Compound  Functional  Remark  Result
isolated Au adatom at the B-type step (triangular microfacet) on Cu(111)  transition-state theory on PBEsol with r2SCAN+rVV10's prefactor  the same calculation in r2SCAN+rVV10 missed its lab check on barriers; only a scale, as the barrier is under 3 kT  per-path rate constant for adatom hopping on the terrace at 25 °C 1.1e+11 s⁻¹; per-path rate constant for adatom hopping on the terrace at 100 °C 1.7e+11 s⁻¹; per-path rate constant for adatom hopping on the terrace at 250 °C 2.9e+11 s⁻¹; per-path rate constant for adatom hopping on the terrace at 400 °C 4e+11 s⁻¹
single Mo adatom at a close-packed Mo(110) step with Sn occupying half of the edge sites in alternation  transition-state theory on r2SCAN+rVV10  this method missed its lab check on barriers; the adatom is metastable, as it's lower once it enters or rearranges the surface; the slab's magnetism may be an artefact; the added element's arrangement is assumed  per-path rate constant for adatom hopping on the terrace at 25 °C 110 s⁻¹; per-path rate constant for adatom hopping on the terrace at 100 °C 12000 s⁻¹; per-path rate constant for adatom hopping on the terrace at 250 °C 2.8e+06 s⁻¹; per-path rate constant for adatom hopping on the terrace at 400 °C 5.7e+07 s⁻¹
a single Rh adatom at a B step (with a triangular microfacet), with Zn in every second site of its edge, of Rh(111)  transition-state theory on RPBE with PBEsol's prefactor  the same calculation in r2SCAN+rVV10 missed its lab check on barriers; the adatom is metastable, as it's lower once it enters or rearranges the surface; the added element's arrangement is assumed  per-path rate constant for adatom hopping on the terrace at 25 °C 2.1e+09 s⁻¹; per-path rate constant for adatom hopping on the terrace at 100 °C 8.4e+09 s⁻¹; per-path rate constant for adatom hopping on the terrace at 250 °C 4.1e+10 s⁻¹; per-path rate constant for adatom hopping on the terrace at 400 °C 1e+11 s⁻¹
one Au adatom at the A step of Al(111), the step with a square microfacet  transition-state theory on RPBE with r2SCAN+rVV10's prefactor  the same calculation in r2SCAN+rVV10 missed its lab check on barriers  per-path rate constant for adatom hopping on the terrace at 25 °C 6.4e+09 s⁻¹; per-path rate constant for adatom hopping on the terrace at 100 °C 1.9e+10 s⁻¹; per-path rate constant for adatom hopping on the terrace at 250 °C 6.5e+10 s⁻¹
single Ir adatom at an Zn-substituted B-type step of Ir(111), with every second edge atom replaced by Zn  transition-state theory on PBEsol with r2SCAN+rVV10's prefactor  the same calculation in r2SCAN+rVV10 missed its lab check on barriers; the adatom is metastable, as it's lower once it enters or rearranges the surface; the added element's arrangement is assumed  per-path rate constant for adatom hopping on the terrace at 25 °C 200000 s⁻¹; per-path rate constant for adatom hopping on the terrace at 100 °C 5.3e+06 s⁻¹; per-path rate constant for adatom hopping on the terrace at 250 °C 2.2e+08 s⁻¹; per-path rate constant for adatom hopping on the terrace at 400 °C 1.7e+09 s⁻¹
single Ru adatom at a square-microfaceted A step of Ru(0001) whose edge has Mg in every third site  transition-state theory on PBEsol  the same calculation in r2SCAN+rVV10 missed its lab check on barriers; the adatom is metastable, as it's lower once it enters or rearranges the surface; the added element's arrangement is assumed  per-path rate constant for adatom hopping on the terrace at 25 °C 0.0023 s⁻¹; per-path rate constant for adatom hopping on the terrace at 100 °C 2.5 s⁻¹; per-path rate constant for adatom hopping on the terrace at 250 °C 7400 s⁻¹; per-path rate constant for adatom hopping on the terrace at 400 °C 620000 s⁻¹
single Cu adatom at a B step (with a triangular microfacet) of fcc Co(111)  transition-state theory on RPBE  the same calculation in r2SCAN+rVV10 missed its lab check on barriers; only a scale, as the barrier is under 3 kT  per-path rate constant for adatom hopping on the terrace at 25 °C 2e+11 s⁻¹; per-path rate constant for adatom hopping on the terrace at 100 °C 3e+11 s⁻¹; per-path rate constant for adatom hopping on the terrace at 250 °C 4.9e+11 s⁻¹; per-path rate constant for adatom hopping on the terrace at 400 °C 6.4e+11 s⁻¹
Os monomer at an A step, the kind with square microfacets, on Os(0001)  transition-state theory on r2SCAN+rVV10  this method missed its lab check on barriers  per-path rate constant for adatom hopping on the terrace at 25 °C 0.020 s⁻¹; per-path rate constant for adatom hopping on the terrace at 100 °C 15 s⁻¹; per-path rate constant for adatom hopping on the terrace at 250 °C 28000 s⁻¹; per-path rate constant for adatom hopping on the terrace at 400 °C 1.8e+06 s⁻¹